DFT results

In substituting for Co in CsCl-type CoSi in Pm-3m (3.12% In) was studied in DFT-PBEsol (remark: doubtful), where its total spin moment m_s of the cell equals 11.87 μB.
Within hybrid DFT (HSE06), a neutral Ga-on-Sc antisite in MgScGa in P63/mmc (36-atom cell, from the pure elements) (remark: doubtful: it includes the strain energy of another functional's geometry) is found to have an E_form of 1.8 eV.
Within optB88-vdW, Ca2Pt2Ge in Fdd2 (remark: doubtful: it includes the strain energy of another functional's geometry) is found to have a formation enthalpy of -0.9 eV per atom.
Within DFT-PBEsol, Zr substituting for Ti in TiV in P4/nmm (1 in 16) is found to have a mean density of states in a window of roughly ±0.4 eV centred on E_F of 1.541 states/eV per atom.
Within DFT (r2SCAN), Ca3Sn in P6_3/m is found to have an atomic volume of 32 Å3/atom.
The (110) surface of PtNi2CuAl4 in P4mm (4.1 Å film) was studied in hybrid DFT (HSE06) (remark: doubtful: it includes the strain energy of another functional's geometry), where its γ_surf equals 1.4 J/m^2.
Ti3FeN in Cmcm was studied in optPBE-vdW, where its mean density of states in a window of roughly ±0.2 eV centred on E_F equals 0.764 states/eV per atom.
Zr4S7Se in Cm was studied in DFT (LDA), where its bulk elastic modulus equals 44 GPa.